First-principles data

WC run on FeMoV2 (space group Fm-3m, no. 225), cell parameters taken from V2CrFe (remark: doubtful) finished: average electron speed at the Fermi level = 2.715 10⁵ m/s
r2SCAN+rVV10 run on L12 TiPd3 (space group Pm-3m), -0.75% biaxial strain in the (111) plane finished: average electron speed at the Fermi level = 2.348 10⁵ m/s, strain energy per atom = 2.312 meV atom⁻¹, ⟨σ∥⟩ (tension positive) = -3.260 GPa